DFT results

[r2SCAN] ordered Cd0.5Hg0.25Zn0.25Te (space group P-42m, #111), In substituting for Hg (In_Hg), 1 in every 4 substituted: lattice parameter a = 6.483 Å, lattice constant c = 6.456 Å, doped-site bond distance d_avg, averaged over the 4 nearest neighbours = 2.905 Å, relative variation of the volume per atom = 1.192 %